AsGaSZn (space group No. 160) | DFT-r2SCAN | mean Bader basin volume (Zn): 14.5 Å³ | mean Bader basin volume (Ga): 15.3 Å³ | mean Bader basin volume (As): 28.3 Å³ | mean Bader basin volume (S): 27.0 Å³